Crystal	Space group	System	Theory	Remark	Result
bare amorphous InGaZnO4	-	etch step (*Br)(*OH)GaBr2 → the surface without it + GaBr3(g) (GaBr3 leaving; once the site has reacted with 3 HBr), at the Ga that starts bonded to O at 1.93, Br at 2.28, Br at 2.28 and Br at 2.39 Å, whose 1.93 Å bond breaks, 1.16 nm² cell	HSE06-D3(BJ)//r²SCAN+rVV10	not checked against measurements; it's only for a move to another site; one patch of a glass that a learned potential made	reaction energy to the pre-desorption adsorbed state 0.01 eV
(101) face of α-cristobalite (SiO₂) bearing 4.9 single silanols (≡Si–OH) per square nanometre	-	reaction O-Si(NMe2)3* + NH3 → O-Si(NH2)(NMe2)2* + HNMe2 (co-reactant's ligand exchange; following O-H* + Si(NMe2)4 → O-Si(NMe2)3* + HNMe2; the grafted Si is bonded to one O of the surface), 1.63 nm² cell	transition-state theory on HSE06-D3(BJ)//r²SCAN+rVV10 with a CCSD(T) cluster correction	r2SCAN+rVV10 missed its lab check on barriers; a higher saddle may lie on the way	log10(k/s⁻¹) from the adsorbed state at 300 °C -3.5; log10(k/s⁻¹) from the adsorbed state at 400 °C -1.4
surface reaction CH₃OH_ads → CH₂OH_ads + H_ads on Ru(0001) with 2.9 × 10¹⁴ cm⁻² of preadsorbed CH₂CHCH₂	-	1.02 nm² cell	rev-vdW-DF2	this method missed its lab check on clean surfaces' barriers; it binds differently on the clean surface	coverage-induced shift of the transition-state energy from its clean-surface value, both relative to the gas phase 0.35 eV
a single Ni adatom on Al(111) under 1.5% of biaxial compression	-	-	DFT (PBEsol)	the same calculation in r2SCAN+rVV10 missed its lab check on metal adatoms	energy change on adsorbing an isolated atom on the surface (negative if bound) -4.629 eV
amorphous In-Ga-Zn oxide (In:Ga:Zn = 1:2:1)	-	O atom (neighbours Ga at 1.91 Å (which has 3 O), In at 2.09 Å (6 O), In at 2.10 Å (6 O); 3.18 Å from the defect) at an O vacancy (charge 0; the missing O was bonded to 1 In and 2 Ga; nearest metals Ga at 1.5 Å, Ga at 1.8 Å, In at 2.9 Å, In at 2.9 Å and Zn at 3.2 Å), 1 eV broadening, energy scale calibrated to ZnO's measured peak	r²SCAN with a full core hole	not checked against measurements; a learned potential made the glass	maximum cross-section σ_max of the 1st of 2 O K-edge absorption peaks 0.87 Mb; O K-edge XAS intensity at the top of peak 2 of 2 (as a cross section) 0.79 Mb
dissociation of adsorbed CH₃CH into adsorbed CH₃ and CH on the (101) surface of θ-CuAl₂, Al/Cu-terminated	-	-	r²SCAN+rVV10//rev-vdW-DF2	not checked against measurements	reaction energy with each species adsorbed separately 0.06 eV
the aqueous cleavage of the Hf-O bond of Hf(OH)F2-OHf(OH)3 (a cluster model of HfO2) by F⁻	-	3 further explicit waters, etchant at 1 mol/L, a path on which the metal first binds the new group	PBE0-D3(BJ)/SMD//B3LYP-D4	this method missed its lab check; the metal has fewer neighbors than in many solids, so may react far more easily than its film; the metal may hold too few waters; ωB97M-V's barriers on metals are below measured ones; forms with a further bridge, which can be much lower, were left out	Gibbs free energy barrier at 25 °C (largest rise from the reactants or any preceding minimum) 67.0 kJ mol⁻¹; log10 of the reaction rate per bond in 1/s from the Eyring equation at 25 °C with 1 M etchant 1.1
regular Si-Si bond site in the near-interface region of SiO₂ on (001)-oriented Si₀.₅Ge₀.₅ pseudomorphically strained to Si	-	1.6 Å into the Si0.5Ge0.5 from interface 1, at a site bonded to 1 Ge + 1 O + 2 Si	HSE06 hybrid DFT	one site in one model	shortest distance across the site, Si-Si (charge state +1) 2.69 Å
baddeleyite-type HfO₂	-	Nb–S defect pair (Nb(Hf)–S(O)), charge -1, spin 1, on the O site with 3 Hf at a mean 2.08 Å, about C1 symmetry, nucleus: Nb with 6 O at 2.16 to 2.25 Å and 1 S at 2.34 Å, part of the defect and with the most spin	PBEsol on HSE06 geometries	transition-metal guests' couplings missed their lab check; much of the isotropic part may be the PAW potential's error; the PAW potential put a test molecule's isotropic part far off; the orbital term is left out, and may be large	⁹³Nb Fermi contact hyperfine coupling a_iso -122 MHz
amorphous In-Ga-O with In:Ga = 2:1	-	In atom (neighbours O at 2.05, 2.11, 2.14, 2.22 and 2.23 Å; nearest metal In at 3.22 Å; 2.34 Å from the defect) at an O vacancy (charge +2; the missing O was bonded to 4 In; nearest metals In at 2.2 Å, In at 2.3 Å, In at 2.3 Å, In at 2.5 Å and In at 3.6 Å)	r²SCAN ΔSCF	not checked against measurements; a learned potential made the glass; without the cell's charged background, about 0.2 eV higher per unit of positive charge	ΔBE(In 3d) relative to the In mean in the defect-free film 0.35 eV
cubic Y₂O₃	Ia-3, #206	Fe-for-Y substitution (Fe(Y)), charge -2, spin 3/2, on the Y site with 6 O at a mean 2.28 Å, about C1 symmetry, nucleus: O with 4 Y at 2.23 to 2.30 Å, 3.77 Å from the atom with the most spin	r²SCAN on HSE06 geometries	-	¹⁷O quadrupolar coupling constant CQ -0.69 MHz; integrated spin magnetization in the atom's Voronoi volume -0.022 electrons
w-InN	-	Rh-for-In substitution (Rh(In)), with the pure elements as reservoirs	rev-vdW-DF2 with HSE06 band edges	an unsure finite-size correction; not checked against measurements	defect formation energy with EF halfway between the VBM and CBM 1.42 eV; ground-state defect charge for EF − EV = Eg/2 2 e
Mo in place of Ti at the coincidence-lattice heterointerface of C54 TiSi₂(001) and Si-terminated 3C-SiC(111)	-	one solute atom per 0.59 nm², matched at 3:7 surface cells, rotated by 10.7°, SiC strained by 1.6% and 1%, with a the shortest axis and c the longest	r2SCAN meta-GGA	not checked against measurements; an idealized interface, with no sites tried inside the SiC	ΔE_seg for the lowest-energy segregation site, bulk TiSi₂ substitutional reference (negative = attractive) 0.07 eV
reaction Ru(CO)4* → Ru(CO)3* + CO* on Ru/Si-terminated CsCl-type RuSi(110) precovered with 10.3 H per nm²	-	0.97 nm² cell	harmonic transition-state theory on rev-vdW-DF2	this method missed its lab check on clean surfaces' barriers; the layer rearranges into a higher form than its reference, and a lower one may exist; it may split as it lands; only an estimate, as no saddle converged; may be too fast, as any rise to the separated fragments isn't counted	log10 of the forward rate constant in s⁻¹ at 200 °C 10.1; log10 of the forward rate constant in s⁻¹ at 300 °C 10.4; log10 of the forward rate constant in s⁻¹ at 400 °C 10.7
clean Pt(111) surface	-	surface Pt atom (bonded to 9 Pt, and to Si of the adsorbate; 0.2 Å above the adsorbate-free surface's top heavy atom; one of 4 alike) beside reacted Si2Cl6 (split into Cl3Si (on Pt), Cl2Si (on Pt) and Cl (on Pt)), coverage 0.94 per nm²	r²SCAN ΔSCF on r²SCAN+rVV10 geometries	its lab check passed, but had no case like this; other products may be lower	BE(Pt 4f7/2) relative to the Fermi edge with single-line experimental calibration 71.48 eV; ΔBE(Pt 4f7/2) vs. the substrate peak 0.41 eV; initial-state Pt 4f7/2 chemical shift referenced to the substrate signal -0.05 eV; Pt 4f7/2 core-level shift from the substrate line (final-state part only) 0.46 eV
ZrCp(NMe2)3 adsorbed on hydroxylated wurtzite ZnO(0001), with 5.6 bridging OH per nm²	-	coverage 0.92 per nm², intact	ωB97M-V//r²SCAN+rVV10	not checked against measurements; partly dissociated, with a bond stretched by over 18%; the slab has an unscreened polarization field; a bond of the surface opens	Ead (negative values indicate attraction to the surface) -2.47 eV